Simulation summary

Crystal  Case  Theory  Remark  Result
the reaction Ti(CH3)2Cp2* → Ti(CH3)2(Cp)* + (Cp)* on Si-terminated C54-TiSi2(111) precovered with 2.8 (Cp) per nm²  1.82 nm² cell  harmonic transition-state theory on r2SCAN+rVV10//rev-vdW-DF2  the same calculation in rev-vdW-DF2 missed its lab check on clean surfaces' barriers; may be too fast, as any rise to the separated fragments isn't counted  log10(k1/s⁻¹), forward step, T = 200 °C -11.0; log10(k1/s⁻¹), forward step, T = 300 °C -6.9; log10(k1/s⁻¹), forward step, T = 400 °C -4.0; log10(reaction probability per collision from the gas) at 300 °C, site blocking by the layer ignored -17.1
elementary step CCH₂CHCCCHCHC* + * → CCHCHCCCHCHC* + H* on Ir(100)  -  harmonic transition-state theory on RPBE//rev-vdW-DF2  -  log10(k1/s⁻¹), forward step, T = 200 °C 5.1; log10(k1/s⁻¹), forward step, T = 300 °C 6.5; log10(k1/s⁻¹), forward step, T = 400 °C 7.5; common logarithm of the rate constant of the back reaction in s⁻¹ per site, at 300 °C and unit coverages 4.5
bond scission in RhCl(CO)₂* to give RhCl(CO)* and CO* on the RhAl(110) slab terminated by Al and Rh and precovered with rhodium at 15.8 atoms/nm²  periodic surface cell of 1.01 square nanometres  harmonic transition-state theory on rev-vdW-DF2  this method missed its lab check on clean surfaces' barriers; the surface itself rearranges; may be too fast, as any rise to the separated fragments isn't counted  log10(k1/s⁻¹), forward step, T = 200 °C 10.7; log10(k1/s⁻¹), forward step, T = 300 °C 11.1; log10(k1/s⁻¹), forward step, T = 400 °C 11.4; base-10 logarithm of the reactive sticking coefficient at 300 °C 0.0
Ta(CH₃)(NH₃)Cl₂* dissociation into Ta(CH₃)Cl₂* + NH₃* on the nitrogen-terminated (101̄1) surface of ε-TaN  -  harmonic transition-state theory on r2SCAN+rVV10//rev-vdW-DF2  the same calculation in rev-vdW-DF2 missed its lab check on barriers; no saddle was found on the path  log10(k1/s⁻¹), forward step, T = 200 °C 7.2; log10(k1/s⁻¹), forward step, T = 300 °C 8.3; log10(k1/s⁻¹), forward step, T = 400 °C 9.2; common logarithm of the rate constant of the back reaction in s⁻¹ per site, at 300 °C and unit coverages 1.8
reaction H₂* → 2 H* on Cl-precovered (8.9 nm⁻²), Si-terminated Mo₃Si(110)  periodic surface cell of 1.35 square nanometres  harmonic transition-state theory on RPBE//rev-vdW-DF2  the saddle has no imaginary mode on a rigid slab; the saddle is mainly another motion than the bond's breaking  log10(k1/s⁻¹), forward step, T = 200 °C 1.7; log10(k1/s⁻¹), forward step, T = 300 °C 3.0; log10(k1/s⁻¹), forward step, T = 400 °C 3.8; common logarithm of the rate constant of the back reaction in s⁻¹ per site, at 300 °C and unit coverages 4.3; log10(reaction probability per collision from the gas) at 300 °C, site blocking by the layer ignored -9.0
the reaction Pt(CH2CHCH2)(CH2CHCH)* → Pt(CH2CHCH2)* + CH2CHCH* on Pt(111)  -  harmonic transition-state theory on RPBE//rev-vdW-DF2  -  log10(k1/s⁻¹), forward step, T = 200 °C 9.0; log10(k1/s⁻¹), forward step, T = 300 °C 9.6; log10(k1/s⁻¹), forward step, T = 400 °C 10.1; common logarithm of the rate constant of the back reaction in s⁻¹ per site, at 300 °C and unit coverages 8.5
bond scission of adsorbed SiIOH that gives OH* and SiI* on the Si-terminated (110) surface of Mo₅Si₃  -  harmonic transition-state theory on RPBE//rev-vdW-DF2  the barrier may be too low, as DFT didn't follow the whole path  log10(k1/s⁻¹), forward step, T = 200 °C 2.8; log10(k1/s⁻¹), forward step, T = 300 °C 4.4; log10(k1/s⁻¹), forward step, T = 400 °C 5.6; common logarithm of the rate constant of the back reaction in s⁻¹ per site, at 300 °C and unit coverages 6.8
Langmuir–Hinshelwood step cyclo[C(CHCH)CH(O)CHCHCH](a) + O(a) → cyclo[C(CHC)CH(O)CHCHCH](a) + OH(a) over Rh(100)  -  harmonic transition-state theory on RPBE//rev-vdW-DF2  -  log₁₀(k1/s⁻¹), forward step, per site with θ = 1 for each adsorbed reactant, T = 200 °C 4.7; log₁₀(k1/s⁻¹), forward step, per site with θ = 1 for each adsorbed reactant, T = 300 °C 6.1; log₁₀(k1/s⁻¹), forward step, per site with θ = 1 for each adsorbed reactant, T = 400 °C 7.1; common logarithm of the rate constant of the back reaction in s⁻¹ per site, at 300 °C and unit coverages 5.0
the reaction SiH4* → SiH3* + H* on Si-terminated tetragonal WSi2(112) precovered with 4.0 N(CH3)2 per nm²  1.24 nm² cell  harmonic transition-state theory on RPBE//rev-vdW-DF2  the reactant is unbound in this method, so this means little  log10(k1/s⁻¹), forward step, T = 200 °C -2.9; log10(k1/s⁻¹), forward step, T = 300 °C -0.5; log10(k1/s⁻¹), forward step, T = 400 °C 1.1
Si₃H₈* ⟶ SiH₃SiH₂* + SiH₃* on Ru/Si-terminated RuSi(110) with the CsCl structure and an Si areal density of 14.4 per nm²  periodic surface cell of 0.97 square nanometres  harmonic transition-state theory on r2SCAN+rVV10//rev-vdW-DF2  the same calculation in rev-vdW-DF2 missed its lab check on clean surfaces' barriers  log10(k1/s⁻¹), forward step, T = 200 °C 0.1; log10(k1/s⁻¹), forward step, T = 300 °C 2.2; log10(k1/s⁻¹), forward step, T = 400 °C 3.6; base-10 logarithm of the reactive sticking coefficient at 300 °C -10.3
reaction SiH3CH3* → CH3* + SiH3* on Si-terminated IrSi(011) (axes b < a < c) precovered with 4.4 PF3 per nm²  periodic surface cell of 1.57 square nanometres  harmonic transition-state theory on optB88-vdW//rev-vdW-DF2  the same calculation in rev-vdW-DF2 missed its lab check on clean surfaces' barriers  log10(k1/s⁻¹), forward step, T = 200 °C -10.3; log10(k1/s⁻¹), forward step, T = 300 °C -6.7; log10(k1/s⁻¹), forward step, T = 400 °C -4.2; log10(reaction probability per collision from the gas) at 300 °C, site blocking by the layer ignored -18.6
surface reaction HCOOH_ads → CHOH_ads + O_ads on Mo(110) with 2.7 × 10¹⁴ cm⁻² of preadsorbed N(CH₃)₂  periodic surface cell of 1.12 square nanometres  harmonic transition-state theory on r2SCAN+rVV10//rev-vdW-DF2  the same calculation in rev-vdW-DF2 missed its lab check on clean surfaces' barriers; the barrier may be too high, as the path starts above the reactants' lowest state  log10(k1/s⁻¹), forward step, T = 200 °C 9.1; log10(k1/s⁻¹), forward step, T = 300 °C 9.9; log10(k1/s⁻¹), forward step, T = 400 °C 10.5; common logarithm of the rate constant of the back reaction in s⁻¹ per site, at 300 °C and unit coverages -3.3
decomposition of NiCl₂* to NiCl* + Cl* on Al/Ni-terminated NiAl(110) preloaded with 7.5 Cl/nm²  periodic surface cell of 0.94 square nanometres  harmonic transition-state theory on RPBE//rev-vdW-DF2  an adsorbed state may be short-lived; the saddle has no imaginary mode on a rigid slab; the layer rearranges into a higher form than its reference, and a lower one may exist  log10(k1/s⁻¹), forward step, T = 200 °C 11.9; log10(k1/s⁻¹), forward step, T = 300 °C 12.1; log10(k1/s⁻¹), forward step, T = 400 °C 12.3
Zr(C₂H₅)Br₃* + H* → ZrBr₃* + C₂H₆* on Al-terminated D0₂₃-ZrAl₃(110)  -  harmonic transition-state theory on optB88-vdW//rev-vdW-DF2  the same calculation in rev-vdW-DF2 missed its lab check on barriers  log₁₀(k1/s⁻¹), forward step, per site with θ = 1 for each adsorbed reactant, T = 200 °C 4.8; log₁₀(k1/s⁻¹), forward step, per site with θ = 1 for each adsorbed reactant, T = 300 °C 6.4; log₁₀(k1/s⁻¹), forward step, per site with θ = 1 for each adsorbed reactant, T = 400 °C 7.4; common logarithm of the rate constant of the back reaction in s⁻¹ per site, at 300 °C and unit coverages 6.2
reaction Hf(MeCp)N* → HfN* + (MeCp)* on Hf/N-terminated HfN(100)  -  harmonic transition-state theory on optB88-vdW//rev-vdW-DF2  the same calculation in rev-vdW-DF2 missed its lab check on barriers; DFT didn't follow the whole path  log10(k1/s⁻¹), forward step, T = 200 °C 2.4; log10(k1/s⁻¹), forward step, T = 300 °C 4.2; log10(k1/s⁻¹), forward step, T = 400 °C 5.5; common logarithm of the rate constant of the back reaction in s⁻¹ per site, at 300 °C and unit coverages 8.3
the reaction ZrBr2* → ZrBr* + Br* on Si-terminated ZrSi2(021) (axes c < a < b)  -  harmonic transition-state theory on optB88-vdW//rev-vdW-DF2  the same calculation in rev-vdW-DF2 missed its lab check on barriers  log10(k1/s⁻¹), forward step, T = 200 °C 4.8; log10(k1/s⁻¹), forward step, T = 300 °C 6.1; log10(k1/s⁻¹), forward step, T = 400 °C 7.1; common logarithm of the rate constant of the back reaction in s⁻¹ per site, at 300 °C and unit coverages 6.8
cleavage of Si₃H₈* into SiH₃SiHSiH₃* + H* on a tetragonal MoSi₂(112) slab terminated by Si and pre-covered by 1.8 C₆H₆ per nm²  periodic surface cell of 1.65 square nanometres  harmonic transition-state theory on optB88-vdW//rev-vdW-DF2  the same calculation in rev-vdW-DF2 missed its lab check on clean surfaces' barriers  log10(k1/s⁻¹), forward step, T = 200 °C 4.2; log10(k1/s⁻¹), forward step, T = 300 °C 5.4; log10(k1/s⁻¹), forward step, T = 400 °C 6.3; log10(reaction probability per collision from the gas) at 300 °C, site blocking by the layer ignored -3.7
dissociation of adsorbed HCl into adsorbed Cl and H on Si-terminated CoSi₂(111) precovered with 9.9 Cl per nm²  periodic surface cell of 1.12 square nanometres  harmonic transition-state theory on RPBE//rev-vdW-DF2  the surface itself rearranges; the layer rearranges into a lower form than its reference; the layer has a lower arrangement that the search missed; counts from the reactant's rearranged layer; may include a further rebuilding of the surface  log10(k1/s⁻¹), forward step, T = 200 °C -5.5; log10(k1/s⁻¹), forward step, T = 300 °C -2.6; log10(k1/s⁻¹), forward step, T = 400 °C -0.6
the reaction BH2OC(CH3)(CHC(CH3)(O))* → BHOC(CH3)(CHC(CH3)(O))* + H* on Ru(10-15)  -  harmonic transition-state theory on r2SCAN+rVV10//rev-vdW-DF2  the same calculation in rev-vdW-DF2 missed its lab check on barriers; a lower, chelated state may have been missed  log10(k1/s⁻¹), forward step, T = 200 °C 12.9; log10(k1/s⁻¹), forward step, T = 300 °C 13.0; log10(k1/s⁻¹), forward step, T = 400 °C 13.1
reaction Al(iPr-amd)(CH3)* → Al(CH3)* + iPr-amd* on Al/Cu-terminated θ-CuAl2(101)  iPr-amd: N,N'-diisopropylacetamidinate  harmonic transition-state theory on r2SCAN+rVV10//rev-vdW-DF2  the same calculation in rev-vdW-DF2 missed its lab check on barriers; the surface itself rearranges  log10(k1/s⁻¹), forward step, T = 200 °C -3.9; log10(k1/s⁻¹), forward step, T = 300 °C -1.1; log10(k1/s⁻¹), forward step, T = 400 °C 0.8; common logarithm of the rate constant of the back reaction in s⁻¹ per site, at 300 °C and unit coverages 1.2
HCN* dissociation to CN* and H* on the Al/Co-terminated CoAl(110) surface at a preadsorbed Al coverage of 14.3 nm⁻²  periodic surface cell of 0.91 square nanometres  harmonic transition-state theory on rev-vdW-DF2  this method missed its lab check on clean surfaces' barriers  log10(k1/s⁻¹), forward step, T = 200 °C -0.5; log10(k1/s⁻¹), forward step, T = 300 °C 2.1; log10(k1/s⁻¹), forward step, T = 400 °C 3.9; common logarithm of the rate constant of the back reaction in s⁻¹ per site, at 300 °C and unit coverages 0.1; base-10 logarithm of the reactive sticking coefficient at 300 °C -0.6
Mo(NH₃)P(PF₃)₂* → MoP(PF₃)₂* + NH₃* on the Mo/N-terminated β-Mo₂N(001) surface  -  harmonic transition-state theory on RPBE//rev-vdW-DF2  -  log10(k1/s⁻¹), forward step, T = 200 °C 1.4; log10(k1/s⁻¹), forward step, T = 300 °C 3.5; log10(k1/s⁻¹), forward step, T = 400 °C 4.9
the reaction CH2CHN(CH2)CH2* → CH2CHNCH2* + CH2* on Al-terminated Ni2Al3(10-11)  -  harmonic transition-state theory on r2SCAN+rVV10//rev-vdW-DF2  the same calculation in rev-vdW-DF2 missed its lab check on barriers  log10(k1/s⁻¹), forward step, T = 200 °C -3.7; log10(k1/s⁻¹), forward step, T = 300 °C -0.6; log10(k1/s⁻¹), forward step, T = 400 °C 1.6; common logarithm of the rate constant of the back reaction in s⁻¹ per site, at 300 °C and unit coverages -10.3
reaction Si2Cl6* → 2 SiCl3* on Ni-terminated δ-Ni2Si(100) (axes b < a < c) precovered with 1.9 PF3 per nm²  periodic surface cell of 1.05 square nanometres  harmonic transition-state theory on rev-vdW-DF2  this method missed its lab check on clean surfaces' barriers; close to its periodic image, so may depend on the cell's size; only an estimate, as no saddle converged  log10(k1/s⁻¹), forward step, T = 200 °C 6.7; log10(k1/s⁻¹), forward step, T = 300 °C 7.7; log10(k1/s⁻¹), forward step, T = 400 °C 8.4; common logarithm of the rate constant of the back reaction in s⁻¹ per site, at 300 °C and unit coverages -11.2
reaction Al(CH3)2Cl* → Al(CH3)Cl* + CH3* on Al-terminated γ-TiAl(110) precovered with 17.5 F per nm²  periodic surface cell of 1.37 square nanometres  harmonic transition-state theory on rev-vdW-DF2  this method missed its lab check on clean surfaces' barriers; the surface itself rearranges; the layer has a lower arrangement that the search missed; the barrier may be too high, as the path starts above the reactants' lowest state; the search may have missed a lower arrangement of the layer; may include a further rebuilding of the surface; DFT didn't follow the whole path; may be too fast, as any rise to the separated fragments isn't counted  log10(k1/s⁻¹), forward step, T = 200 °C -0.1; log10(k1/s⁻¹), forward step, T = 300 °C 2.1; log10(k1/s⁻¹), forward step, T = 400 °C 3.7
CH₃C(CH)CH₃* → CH₃C(C)CH₃* + H* on Al/Ru-terminated RuAl(110)  -  harmonic transition-state theory on optB88-vdW//rev-vdW-DF2  the same calculation in rev-vdW-DF2 missed its lab check on barriers  log10(k1/s⁻¹), forward step, T = 200 °C 11.2; log10(k1/s⁻¹), forward step, T = 300 °C 11.7; log10(k1/s⁻¹), forward step, T = 400 °C 12.0; common logarithm of the rate constant of the back reaction in s⁻¹ per site, at 300 °C and unit coverages 5.7
the reaction NiCl2* → NiCl* + Cl* on Si-terminated NiSi2(111) precovered with 7.8 H per nm²  1.15 nm² cell  harmonic transition-state theory on r2SCAN+rVV10//rev-vdW-DF2  the same calculation in rev-vdW-DF2 missed its lab check on clean surfaces' barriers; the layer rearranges into a higher form than its reference, and a lower one may exist; it may split as it lands  log10(k1/s⁻¹), forward step, T = 200 °C 9.7; log10(k1/s⁻¹), forward step, T = 300 °C 10.2; log10(k1/s⁻¹), forward step, T = 400 °C 10.5
the reaction Al(C2H5)I* → AlI* + C2H5* on Al/Cu-terminated η2-CuAl(001) (axes b < c < a)  -  harmonic transition-state theory on RPBE//rev-vdW-DF2  -  log10(k1/s⁻¹), forward step, T = 200 °C 4.4; log10(k1/s⁻¹), forward step, T = 300 °C 5.7; log10(k1/s⁻¹), forward step, T = 400 °C 6.7; common logarithm of the rate constant of the back reaction in s⁻¹ per site, at 300 °C and unit coverages 5.8
reaction AlH3(N(CH3)3)* → AlH3* + N(CH3)3* on Al-terminated Al3Ta(110) precovered with 17.2 Al per nm²  periodic surface cell of 1.4 square nanometres  harmonic transition-state theory on rev-vdW-DF2  this method missed its lab check on clean surfaces' barriers; may be too fast, as any rise to the separated fragments isn't counted  log10(k1/s⁻¹), forward step, T = 200 °C 5.3; log10(k1/s⁻¹), forward step, T = 300 °C 6.7; log10(k1/s⁻¹), forward step, T = 400 °C 7.7; base-10 logarithm of the reactive sticking coefficient at 300 °C -4.4
splitting of Al(C₂H₅)₃* into Al(C₂H₅)₂* and C₂H₅* on the aluminum-terminated (110) face of Al₃Ti already carrying 17.9 adsorbed titanium atoms per square nanometer  periodic surface cell of 1.4 square nanometres  harmonic transition-state theory on r2SCAN+rVV10//rev-vdW-DF2  the same calculation in rev-vdW-DF2 missed its lab check on clean surfaces' barriers; may include the slab's own magnetism; the program warned about an electronic state; an adsorbed state may be short-lived; it may split as it lands; no saddle, and the path may rise further; may be too fast, as any rise to the separated fragments isn't counted  log10(k1/s⁻¹), forward step, T = 200 °C 12.4; log10(k1/s⁻¹), forward step, T = 300 °C 12.4; log10(k1/s⁻¹), forward step, T = 400 °C 12.5
reaction SiH₂Cl₂* → SiHCl₂* + H* on Si-terminated PtSi(011) (axes b < a < c) precovered with 5.1 F per nm²  periodic surface cell of 1.58 square nanometres  harmonic transition-state theory on rev-vdW-DF2  this method missed its lab check on clean surfaces' barriers  log10(k1/s⁻¹), forward step, T = 200 °C 6.8; log10(k1/s⁻¹), forward step, T = 300 °C 7.6; log10(k1/s⁻¹), forward step, T = 400 °C 8.2; common logarithm of the rate constant of the back reaction in s⁻¹ per site, at 300 °C and unit coverages 8.5
SiH₂I₂* → SiHI₂* + H* on the Si-terminated NbSi₂(101̄2) surface with 3.9 N(CH₃)₂/nm² preadsorbed  periodic surface cell of 1.53 square nanometres  harmonic transition-state theory on optB88-vdW//rev-vdW-DF2  the same calculation in rev-vdW-DF2 missed its lab check on clean surfaces' barriers; an adsorbed state may be short-lived; it may split as it lands; the surface itself rearranges; the layer rearranges into a higher form than its reference, and a lower one may exist; only an estimate, as no saddle converged  log10(k1/s⁻¹), forward step, T = 200 °C 5.5; log10(k1/s⁻¹), forward step, T = 300 °C 6.6; log10(k1/s⁻¹), forward step, T = 400 °C 7.5